{"formula": "Cs2MnF2Cl4", "sg": "I4/mmm", "case": "neutral Mn vacancy, 36-atom cell", "xc": "DFT-HSE06", "total spin moment m_s of the cell [Bohr magnetons]": 13, "maximum spin magnetic moment on a single atom [Bohr magnetons]": 2.850}
{"formula": "trigonal Hf₃TaSe₈", "sg": "P-3m1, No. 164", "case": "neutral oxygen interstitial, 36-atom supercell, referenced to the pure elements", "xc": "SevenNet-l3i5 (machine-learned potential)", "remark": "doubtful: it includes the strain energy of another functional's geometry", "E_f [eV]": -1.94}
{"formula": "tetragonal ordered MgSe₀.₈Te₀.₂", "sg": "I-4m2, No. 119", "case": "(100)-oriented surface, thickness t = 4.3 Å", "xc": "HSE12s", "calculated smallest direct gap [eV]": 3.230}
{"formula": "Mn5ZnGa4", "sg": "P4/mmm", "case": "Ge substituting for Ga (site 1 of 2), 25% Ge", "xc": "DFT-r2SCAN", "density of states within about 0.4 eV of the Fermi energy [states/eV per atom]": 0.568, "spin polarization ratio near the Fermi energy [%]": -21.40, "total spin moment m_s of the cell [Bohr magnetons]": 15.78, "maximum spin magnetic moment on a single atom [Bohr magnetons]": 3.473}
{"formula": "orthorhombic ordered In₀.₂Ga₀.₈N", "sg": "Imm2, No. 44", "case": "silicon substituting for nitrogen (next to 2 Ga and 2 In), sublattice concentration 1/15", "xc": "vdW-DF-cx", "remark": "doubtful: it includes the strain energy of another functional's geometry", "substitution energy E_sub [eV]": 4.56}
{"formula": "hexagonal Cu₁₀Sn₃", "sg": "P6₃/m, No. 176", "case": "nickel substituting for copper (site 2 of 4), sublattice concentration 1/20", "xc": "DFT-r2SCAN", "remark": "doubtful", "density of states within about 0.4 eV of the Fermi energy [states/eV per atom]": 0.251}
{"formula": "tetragonal TiTa₂NbC₄", "sg": "P4mm, No. 99", "case": "(110)-oriented surface, thickness t = 4.4 Å", "xc": "DFT-PBEsol", "density of states within about 0.2 eV of the Fermi energy [states/eV per atom]": 0.355}
{"formula": "RbAg3Te2", "sg": "P-1", "xc": "DFT-HSE06", "calculated largest gap near E_F [eV]": 1.029, "calculated energy gap between occupied and unoccupied states [eV]": 1.029}
{"formula": "BaVAsO6", "sg": "P312", "case": "(11-20) surface, 5.0 Å film", "xc": "DFT-r2SCAN", "VBM depth below vacuum [eV]": 8.00}
{"formula": "rhombohedral Zr₂ZnN", "sg": "R-3m, No. 166", "case": "(11-20)-oriented surface, thickness t = 6.5 Å", "xc": "DFT-HSE06", "electron work function [eV]": 3.05}
{"formula": "monoclinic Sc₃Hf₂ZrN₆", "sg": "C2/m, No. 12", "case": "neutral antisite scandium on the hafnium sublattice, 36-atom supercell", "xc": "DFT-HSE06", "density of states within about 0.4 eV of the Fermi energy [states/eV per atom]": 0.181}
{"formula": "tetragonal FeCoGa", "sg": "I4mm, No. 107", "xc": "DFT-PBEsol", "total magnetic moment per atom [μ_B/atom]": 1.14}
{"formula": "cubic ordered ScTe₀.₇₅Se₀.₂₅", "sg": "Pm-3m, No. 221", "xc": "PET-OMat-S (machine-learned potential)", "cell volume per atom [Å^3/atom]": 24.5}
{"formula": "monoclinic Y₂O₃", "xc": "DD-r²SCANH", "calculated largest gap near E_F [eV]": 6.523, "calculated energy gap between occupied and unoccupied states [eV]": 6.523, "observed": "Y2O3 (Ia-3): band gap 5.6 eV (approximate)"}
{"formula": "Sc6IrTe2", "sg": "P31m", "xc": "DFT-PBEsol", "density of states within about 0.4 eV of the Fermi energy [states/eV per atom]": 1.029}
{"formula": "tetragonal PtCu₂Al", "sg": "P4/mmm, No. 123", "xc": "DFT-PBEsol", "density of states within about 0.4 eV of the Fermi energy [states/eV per atom]": 0.366}
{"formula": "trigonal Cd₂Hg₂SSe₃", "sg": "P3m1, No. 156", "case": "neutral antisite sulfur on the selenium sublattice (site 1 of 3), 32-atom supercell, referenced to the pure elements", "xc": "r²SCAN+SOC", "remark": "doubtful: it includes the strain energy of another functional's geometry", "E_f [eV]": -0.05}
{"formula": "L12 VRh₃", "case": "tin substituting for rhodium, sublattice concentration 1/24", "xc": "r²SCAN+rVV10", "remark": "doubtful: the average over energy may be far from the value at the Fermi level itself, and can even change the other way", "density of states within about 0.4 eV of the Fermi energy [states/eV per atom]": 0.705}
{"formula": "orthorhombic VTe₄", "sg": "Cccm, No. 66", "case": "neutral tellurium-site vacancy, 30-atom supercell", "xc": "N12-SX", "remark": "doubtful", "calculated energy gap between occupied and unoccupied states [eV]": 0.000, "total spin moment m_s of the cell [Bohr magnetons]": 4, "maximum spin magnetic moment on a single atom [Bohr magnetons]": 1.395}
{"formula": "orthorhombic VAl₄O₇", "sg": "Cmcm, No. 63", "case": "tantalum substituting for vanadium, sublattice concentration 1/4", "xc": "DFT-r2SCAN", "remark": "doubtful", "substitution energy E_sub [eV]": 3.00}
{"formula": "triclinic FePO₄", "sg": "P-1, No. 2", "case": "neutral oxygen-site vacancy (site 3 of 4), 36-atom supercell, referenced to the pure elements", "xc": "DFT-r2SCAN", "E_f [eV]": 4.45}
{"formula": "Hg2Zn3Se3Te2", "sg": "R3m", "xc": "Stillinger-Weber (force field)", "minimum optical phonon frequency ω_min at the Γ point (imaginary modes negative) [cm-1]": 26.79}
{"formula": "Hf3ZrO8", "sg": "Pmm2", "case": "neutral Zr interstitial, 24-atom cell, from the pure elements", "xc": "SevenNet-0+D3(BJ) (machine-learned potential)", "E_f [eV]": 5.10}
{"formula": "tetragonal La₂Ir₃AgGa₄", "sg": "P-4m2, No. 115", "case": "neutral native iridium interstitial, 30-atom supercell", "xc": "SCAN+rVV10", "density of states within about 0.4 eV of the Fermi energy [states/eV per atom]": 0.543}
{"formula": "monoclinic NaYO₂", "sg": "C2/c, No. 15", "case": "neutral sodium-site vacancy (site 2 of 2), 32-atom supercell", "xc": "DD-RSH-CAM", "calculated largest gap near E_F [eV]": 4.802, "total spin moment m_s of the cell [Bohr magnetons]": 1, "maximum spin magnetic moment on a single atom [Bohr magnetons]": 0.512}
{"formula": "tetragonal RbMgBi", "sg": "P4/nmm, No. 129", "case": "(100)-oriented surface, thickness t = 9.9 Å", "xc": "DFT-HSE06", "VBM depth below vacuum [eV]": 3.48}
{"formula": "SrMgZn", "case": "(001)-oriented film, slab thickness of about 8 Å, indexed in the ordered cell, Sr atoms nearest the surface replaced with Ca", "xc": "LDA+U", "density of states within about 0.2 eV of the Fermi energy [states/eV per atom]": 0.711}
{"formula": "tetragonal TiNbRh₆In₄", "sg": "I4/mmm, No. 139", "xc": "WC", "density of states within about 0.4 eV of the Fermi energy [states/eV per atom]": 0.737}
{"formula": "trigonal Hf₃ZrC₂S₂", "sg": "P3m1, No. 156", "case": "tin substituting for zirconium, sublattice concentration 1/4", "xc": "DFT-r2SCAN", "cell parameter a [Å]": 3.392, "c [Å]": 12.23, "average distance from the impurity site to the 3 nearest atoms [Å]": 2.374, "lattice volume change on a per-atom basis [%]": 1.836}
{"formula": "trigonal HfZrSe₃Te", "sg": "P-3m1, No. 164", "case": "neutral zirconium-site vacancy, 36-atom supercell, referenced to the pure elements", "xc": "rev-vdW-DF2", "remark": "doubtful: it includes the strain energy of another functional's geometry", "E_f [eV]": 4.97}
{"formula": "trigonal TiTaSi", "sg": "P31m, No. 157", "case": "antimony substituting for silicon (6-fold site), sublattice concentration 1/9", "xc": "PET-OMat-S (machine-learned potential)", "substitution energy E_sub [eV]": 2.04}
{"formula": "hexagonal Zr₃Ru₂NiGa₃", "sg": "P-62m, No. 189", "case": "(10-10)-oriented surface, thickness t = 12.3 Å", "xc": "PET-OMat-S (machine-learned potential)", "γ_surf [J m-2]": 1.78}